First-principles data

Compound, Space group, Case, Theory, Remark, Axial ⁹¹Zr hyperfine coupling b (A∥ = a + 2b) [MHz]
monoclinic ZrO₂, "P2₁/c, #14", "lanthanum replacing zirconium complexed with an oxygen-site vacancy, charge -2, spin 1/2, on the O site with 3 Zr at a mean 2.09 Å, about C1 symmetry, nucleus: Zr with 7 O at 2.06 to 2.26 Å, 3.55 Å from the atom with the most spin", hybrid DFT (HSE06), "hardly checked against measurements for such a metal; the orbital term is left out, and may be large; the isotropic part lacks core polarization", -0.72